{"compound": "tantalum metal", "space_group": "Im-3m", "system": "randomly distributed P_Ta substitutional defects, 12.0 for every 100 atomic sites of the perfect crystal", "method": "DFT-PBEsol", "remark": "the lattice partly rebuilt itself on relaxing", "N(EF) [states/(eV atom)]": 0.86}
{"compound": "HCHO* → CH2* + O* step on the Si-terminated IrSi(011) slab (axes b < a < c)", "method": "rev-vdW-DF2", "remark": "not checked against measurements", "reaction energy at infinite separation of the adsorbed species [eV]": 0.39}
{"compound": "reaction MoH2Cp2* → MoH2(cyclo[CCHCHCHCH])(Cp)* + H* on Mo(110) precovered with 1.1 (Cp) per nm²", "system": "1.75 nm² surface supercell", "method": "r2SCAN+rVV10//rev-vdW-DF2", "remark": "the same calculation in rev-vdW-DF2 missed its lab check on clean surfaces' barriers", "TS energy vs. gas-phase reactant [eV]": -3.73}
{"compound": "vanadium disilicide", "space_group": "P6222", "system": "antisite vanadium on the Si sublattice", "method": "PBEsol + dilute-defect thermodynamics", "remark": "not checked against measurements", "effective E_f of the defect in stoichiometric material at low T [eV]": 2.13}
{"compound": "a-LaAlO3", "system": "reaction La-O + NH3 → La-NH2 + H-O of one molecule with one La-O bond, one La–O bond (2.79 Å, chosen for a low saddle-point energy), La under attack 6-fold coordinated by O, leaving O 4-fold by La at 87°, 127° and 130° to the bond", "method": "rev-vdW-DF2 on r2SCAN+rVV10 geometries", "remark": "not checked against measurements; a learned potential made the glass; other bonds change too; the search is unsure in glasses with a metal", "relative energy ΔE of the reactant complex (free gas + empty glass = 0) [eV]": -0.72}
{"compound": "diamond (carbon)", "system": "O at a substitutional site (O_C), 1×10²⁰ cm⁻³ of defects in the +2 charge state, neglecting phonon-carrier scattering", "method": "r2SCAN + T-matrix and Boltzmann transport", "remark": "this method missed its lab check on dopants that give free carriers", "phononic thermal conductivity kph at 200 K [W m⁻¹ K⁻¹]": 1350, "phononic thermal conductivity kph at 400 K [W m⁻¹ K⁻¹]": 640, "phononic thermal conductivity kph at 600 K [W m⁻¹ K⁻¹]": 527}
{"compound": "SiI3N(C(CH3)(NCH(CH3)2))(CH(CH3)2)* → iPr-amd* + SiI3* on the Si-terminated CoSi2(111) surface", "system": "iPr-amd: N,N'-diisopropylacetamidinate", "method": "rev-vdW-DF2", "remark": "this method missed its lab check; a lower, chelated state may have been missed", "reaction barrier measured from the adsorbed reactant [eV]": 2.03}
{"compound": "the gas-phase ion-pair formation e⁻ + ZrMe2 → ZrMe⁺ + CH3⁻ + e⁻", "method": "PBE0-D3(BJ)//ωB97X-D3(BJ)", "remark": "not checked against measurements; a ground state's spin is unsure", "0 K thermochemical limit for the reaction [eV]": 9.23}
{"compound": "an adatom of Cr on free-standing monolayer 2H-MoTe2", "method": "hybrid DFT (HSE06)", "remark": "the defect holds the carrier little better than the perfect sheet does; the same atoms are lower as another defect; such values missed their lab check", "(0/−) level relative to the valence band maximum [eV]": 1.60, "(0/−) level's depth below the conduction band minimum [eV]": -0.03, "CTL (0/-1) w.r.t. vacuum [eV]": -3.62}
{"compound": "(2×2)-O/Ru(0001) (0.25 ML, hcp hollow)", "system": "N atom (bonded to H, C and N; donating an H bond to O) of intact adsorbed 1,2,4-triazole, coverage = 0.99/nm2", "method": "r2SCAN on r2SCAN+rVV10 geometries", "Bader atomic charge q(N) in the electronic ground state [e]": -0.92, "Bader charge on N in the core-hole state, including the charge of the hole [e]": -0.97, "extra electrons in the adsorbate's Bader volumes with the core hole relative to the ground state (overestimate of charge transfer)": 0.59}
{"compound": "4H-silicon carbide", "space_group": "P63mc", "system": "Cu replacing Si (Cu_Si), 4H polytype, neutral defect on the hexagonal Si site with 3 unpaired electrons", "method": "DFT (r2SCAN)", "separation between the copper atom and each of its 3 nearest carbon atoms [Å]": 2.00, "k_stretch(Cu–C) for the 3 nearest C atoms [eV/Å²]": 4.4, "Cu–C distance (4th nearest C atom) [Å]": 2.01, "Cu–C stretching force constant for the 4th nearest C atom [eV/Å²]": 4.0}
{"compound": "gaseous MoH⁻", "system": "quintet, anion of: molybdenum monohydride", "method": "ωB97X-D3(BJ)", "remark": "a ground state's spin is unsure", "zero point energy (ZPE) [eV]": 0.096, "vibrational wavenumber in the harmonic approximation [cm^-1]": 1553}